Simulation summary

Task: estimate the PBE0-D3(BJ) on r²SCAN+rVV10 geometries result for one He atom in CaMgSi2O6 (amorphous) (at one cell's bottleneck, centred 1.92 Å from the nearest atom of the undisturbed glass, closest contact He to Ca 2.14 Å) (remark: not checked against measurements; a learned potential made the glass; bonds of the glass change; what the saddle joins is unconfirmed; the barrier is only a lower bound for its path).
Answer: percolation barrier for permeation through the glass, measured from the free gas 0.88 eV and ETS − E_min for diffusion (TS: highest point of the easiest path through the glass, min: lowest-energy site) 0.82 eV

Task: estimate the rev-vdW-DF2 on r²SCAN+rVV10 geometries result for one HF molecule in GeSe2 (amorphous) (at one cell's bottleneck, centred 2.07 Å from the nearest atom of the undisturbed glass, closest contact H to Se 2.05 Å) (remark: not checked against measurements; a learned potential made the glass; a lower path may be missing).
Answer: percolation barrier for permeation through the glass, measured from the free gas 0.10 eV and ETS − E_min for diffusion (TS: highest point of the easiest path through the glass, min: lowest-energy site) 0.52 eV